- CoPS (Pmn21), (010) surface, 13.1 Å film: mBEEF work function Φ 5.4 eV
- InZnScMg (F-43m, cubic), (1 1 0)-oriented surface, 7.2 Å film: r2SCAN work function Φ 4.1 eV
- Cu4Ca3Si2 (C2/m, monoclinic), (0 1 0)-oriented surface, 8.0 Å film: SG4 work function Φ 3.6 eV
- ZnCuPt2Sc4 (R-3m, rhombohedral), (11-20)-oriented surface, 6.9 Å film: HISS work function Φ 3.7 eV
- CuBaTeO6 (P312, trigonal), (11-20)-oriented surface, 5.1 Å film: PBEsol work function Φ 7.0 eV
- NiSbTe (P213, cubic), (0 0 1)-oriented surface, 12.5 Å film: N12 work function Φ 4.2 eV
- Ga3AgBa (I4mm, tetragonal), (1 0 0)-oriented surface, 6.7 Å film: PBEsol work function Φ 3.3 eV
- L12 Rh3V, (3 1 1)-oriented surface, 5.7 Å film: HSE06 work function Φ 4.3 eV
- CuSc2Y, slab model of the (110) surface, about 8 Å thick (on the ordered crystal's own axes): r2SCAN work function Φ 3.4 eV
- InPdBa (C2/m, monoclinic), (0 1 0)-oriented surface, 4.7 Å film: LDA work function Φ 2.7 eV
- CuPt3 (P4/mmm, tetragonal), (1 1 0)-oriented surface, 9.7 Å film: HSE06 work function Φ 5.5 eV
- Hf4C2AsSe (P-6m2, hexagonal), (11-20)-oriented surface, 6.8 Å film: rev-vdW-DF2 work function Φ 4.0 eV
- InAg5Au6, slab model of the (001) surface, about 12 Å thick ({110} on the underlying tetragonal axes), with Hg for the outermost Au: HISS (remark: doubtful) work function Φ 4.3 eV
- ZnTiZr4 (P4/mmm, tetragonal), (1 0 1)-oriented surface, 12.0 Å film: r2SCAN work function Φ 3.4 eV
- SrAgAl2Si (Imm2), (100) surface, 8.4 Å film: HSE06 work function Φ 3.7 eV
- In2TaTi3 (P4/mmm, tetragonal), (1 1 0)-oriented surface, 4.6 Å film: HSE06 work function Φ 4.3 eV
- Ag2Ca3 (P4/mbm, tetragonal), (1 0 0)-oriented surface, 4.0 Å film: PBEsol work function Φ 2.8 eV
- Zn2WTi5 (I4/mmm, tetragonal), (1 0 0)-oriented surface, 4.5 Å film: r2SCAN work function Φ 4.3 eV
- SrMgAg (Pnma), (001) surface, 8.8 Å film: PBEsol work function Φ 2.6 eV
- Sn6CuAu2Ni3 (P-31m, trigonal), (10-10)-oriented surface, 12.2 Å film: N12 work function Φ 4.2 eV
- In5Y4Sr (P4/mmm, tetragonal), (1 1 0)-oriented surface, 5.3 Å film: WC work function Φ 2.9 eV
- CuNiO2 (C2/m), (100) surface, 4.8 Å film: r2SCAN (remark: doubtful) work function Φ 4.6 eV
- PtCo, slab model of the (001) surface, about 7 Å thick: LDA work function Φ 5.9 eV
- Hg2Rb4O (C2/m, monoclinic), (0 1 0)-oriented surface, 10.6 Å film: PBEsol work function Φ 2.1 eV
- VNbHf2N4 (Cm, monoclinic), (0 1 0)-oriented surface, 6.2 Å film: rMS-RPBEl work function Φ 3.2 eV
- SnAsTe3, aluminum at the arsenic position in a sheet, 1 in 7: PBEsol work function Φ 4.9 eV
- CuAu I, (1 0 1)-oriented surface, 19.9 Å film: r²SCAN+SOC work function Φ 5.0 eV
- Al2Rh6B (Fm-3m, cubic), (1 1 1)-oriented surface, 4.5 Å film: optB88-vdW work function Φ 5.3 eV
- Ru7Ta6 (R-3m, rhombohedral), (10-11)-oriented surface, 8.7 Å film: PBEsol work function Φ 4.2 eV
- NiSrAs2 (Cmcm, orthorhombic), (1 0 0)-oriented surface, 8.7 Å film: vdW-DF work function Φ 2.9 eV
- Ag5La4Sr (P4/mmm, tetragonal), (1 1 0)-oriented surface, 5.3 Å film: AM05 (remark: doubtful: the cells may differ in a second way, such as a distortion that only some of them made, so their differences needn't come from the stated change) work function Φ 1.9 eV
- YbHg2 (P6/mmm), (11-20) surface, 9.7 Å film: r2SCAN work function Φ 3.9 eV